Computed values

ordered Ta₀.₆Nb₀.₄ (C2/m)
functional: LDA
unit-cell parameter a: 10.25 Å
lattice parameter b: 3.255 Å
lattice parameter c: 7.249 Å

InGa2Al2As5 (Cm)
functional: GGA-PBEsol
unit-cell parameter a: 7.045 Å
lattice parameter b: 4.069 Å
lattice parameter c: 16.80 Å

alpha2-AlTi₃, In_Al center, 1 in 6
functional: r²SCAN
unit-cell parameter a: 5.778 Å
lattice parameter c: 4.661 Å
mean dopant-site bond length (CN = 12): 2.910 Å
relative variation of the volume per atom: 1.499 %

Ge5SSeTe3 (Cm)
functional: GGA-PBE
unit-cell parameter a: 7.523 Å
lattice parameter b: 4.100 Å
lattice parameter c: 16.77 Å
ρ: 5.539 g/cm3
average nearest-neighbor distance ⟨dNN⟩: 2.688 Å
conventional unit cell angle β: 96.54 degrees